DFT results

Task: estimate the PBEsol result for a Si_Al center (next to 9 Al and 3 Cu) in CoCuAl4 (space group P3m1, no. 156) (substitution level 1/16).
Answer: average DOS within approximately ±0.4 eV of the Fermi level 0.494 states/eV per atom, near-EF spin polarization -14.35 %, net μ_spin per cell 2.339 μ_B and max. atomic spin moment ms 0.625 μ_B

Q: What does r2SCAN give for Ba5Ca (space group P4/mmm, no. 123)?
A: The average DOS within approximately ±0.4 eV of the Fermi level is 1.428 states/eV per atom.

Q: What does LDA give for Ti5Te4 (space group I4/m, no. 87)?
A: The average DOS within approximately ±0.4 eV of the Fermi level is 0.833 states/eV per atom.

Q: What does HSE06 give for an Au_Ta center in C15 TaCr2 (substitution level 1/8)?
A: The average DOS within approximately ±0.4 eV of the Fermi level is 0.536 states/eV per atom.

Task: estimate the LDA result for SnGe3 (space group C2).
Answer: average DOS within approximately ±0.4 eV of the Fermi level 0.057 states/eV per atom

Q: What does r²SCAN+SOC give for a neutral Cu vacancy in YScCu (space group P4/nmm) (24-atom cell)?
A: The average DOS within approximately ±0.4 eV of the Fermi level is 1.063 states/eV per atom.

Task: estimate the HSE06 result for a H_i⁰ center in Ba2ScTiO6 (space group Fm-3m, no. 225) (30-atom host supercell).
Answer: average DOS within approximately ±0.4 eV of the Fermi level 0.193 states/eV per atom, near-EF spin polarization -81.67 %, net μ_spin per cell 2 μ_B and max. atomic spin moment ms 0.319 μ_B

Task: estimate the r2SCAN result for a neutral Nb-on-Hf antisite (site 1 of 3) in Hf3Ta3NbC7 (space group P1) (28-atom cell).
Answer: average DOS within approximately ±0.4 eV of the Fermi level 0.275 states/eV per atom

Q: What does r2SCAN give for a Re_Mo center in TaMoIr2Co4 (space group Amm2, no. 38) (substitution level 1/4)?
A: The average DOS within approximately ±0.4 eV of the Fermi level is 0.627 states/eV per atom, the near-EF spin polarization is -15.33 %, the net μ_spin per cell is 13.25 μ_B and the max. atomic spin moment ms is 1.272 μ_B.

Task: estimate the HSE06 result for an As_Co center in L21 TaCo2Al (substitution level 1/16).
Answer: average DOS within approximately ±0.4 eV of the Fermi level 0.157 states/eV per atom, near-EF spin polarization 71.87 %, net μ_spin per cell 18.06 μ_B and max. atomic spin moment ms 1.554 μ_B

Q: What does PBEsol give for a Mn_Fe center in EuFe2Si2 (space group I4/mmm, no. 139) (substitution level 1/10)?
A: The average DOS within approximately ±0.4 eV of the Fermi level is 1.968 states/eV per atom, the near-EF spin polarization is 49.35 %, the net μ_spin per cell is 36.88 μ_B and the max. atomic spin moment ms is 6.571 μ_B.

Task: estimate the PBEsol result for a Ta_Zr center in Mg2ScZrAu2Ag2 (space group P-4m2, no. 115) (substitution level 1/4).
Answer: average DOS within approximately ±0.4 eV of the Fermi level 0.520 states/eV per atom